Crystal & Case & Method & Remark & Initial-state chemical shift of the O 1s binding energy from its mean in the defect-free film [eV] & Initial-state contribution to the O 1s binding energy shift, referenced to the same atom with no defect present [eV] \\
\hline
amorphous 1:1:2 indium-gallium-zinc oxide & O atom (bonded to 2 In and 2 Zn; 3.02 Å from the defect) at an O vacancy with one H 3.7 Å away (charge -1; as H on metal; the missing O was bonded to 2 Ga and 1 Zn; the metals nearest to the vacant site are Zn at 1.4 Å, In at 1.9 Å, Zn at 2.3 Å, Ga at 3.0 Å and Zn at 3.3 Å) & r²SCAN & not checked against measurements; a learned potential made the glass; metals trap two of the electrons, and in HSE06 such forms are almost never as stable as charge +1; without the cell's charged background, about 0.2 eV higher per unit of positive charge; with the core hole its sign may differ & -0.37 & -0.07 \\
low-density amorphous structure of InGaZnO4 at 4.75 grams per cubic centimetre & O atom (bonded to 1 In and 3 Zn; 3.67 Å from the defect) at an O vacancy with one H 4.1 Å away (charge +1; as H on metal; the missing O was bonded to 2 Ga and 1 Zn; the metals nearest to the vacant site are Zn at 2.0 Å, Ga at 2.5 Å, Ga at 3.3 Å, In at 3.6 Å and In at 3.7 Å) & r²SCAN & not checked against measurements; a learned potential made the glass; includes a lasting rearrangement of the glass; without the cell's charged background, about 0.2 eV higher per unit of positive charge; with the core hole its sign may differ & 0.28 & 0.10 \\